Within RPBE//rev-vdW-DF2, the reaction Ru(C2H5)Cp(CO)2* → Ru(cyclo[CCHCHCHCH])(C2H5)(CO)2* + H* on Ru(0001) precovered with 5.0 C2H5 per nm² (slab cell with a surface area of 1.59 nm²) (remark: the layer rearranges into a higher form than its reference, and a lower one may exist; the search may have missed a lower arrangement of the layer; it binds differently on the clean surface) is found to have a TS energy shift, covered minus clean surface, gas-referenced of 3.31 eV.